## gas-phase reaction Rh(Me-amd)(CO)2 + NH3 → Rh(NH2)(CO)2 + HMe-amd, Me-amd: N,N'-dimethylacetamidinato
transition-state theory on ωB97M(2)//PBE0-D3(BJ) results
remark: not checked against measurements; the saddle lies below the separated products; the reactants first form a complex; the barrier from the reactants' complex may be much higher
log10 of the effective first-order rate constant in s⁻¹ for 100 Pa of coreactant at 400 °C: -2.0

## gas-phase reaction SiH2(NEt2)2 + HF → SiH2F(NEt2) + HNEt2
transition-state theory on ωB97M-V//PBE0-D3(BJ) results
remark: not checked against measurements; the reactants first form a complex; the barrier from the reactants' complex may be much higher
log10 of the effective first-order rate constant in s⁻¹ for 100 Pa of coreactant at 200 °C: 1.7
log10 of the effective first-order rate constant in s⁻¹ for 100 Pa of coreactant at 300 °C: 1.7
log10 of the effective first-order rate constant in s⁻¹ for 100 Pa of coreactant at 400 °C: 1.7